We ran GGA-PBEsol on cleavage fracture along a (100) sheet of H_i defects in cubic Fe (iron) (Im-3m, #229) (H coverage 3.22 atoms nm⁻² or 1 per 4 primitive 1×1 cells, no net cell charge, cleavage through a 1.39 Å interlayer gap) and found that its cleavage stress σ at an opening of 0.25 Å (unrelaxed) is 27.6 GPa, its cleavage stress σ at an opening of 0.45 Å (unrelaxed) is 37.4 GPa, its cleavage stress σ at an opening of 0.6 Å (unrelaxed) is 39.4 GPa, its cleavage stress σ at an opening of 0.65 Å (unrelaxed) is 39.2 GPa, its cleavage stress σ at an opening of 0.9 Å (unrelaxed) is 34.5 GPa and its cleavage stress σ at an opening of 1.4 Å (unrelaxed) is 20.6 GPa.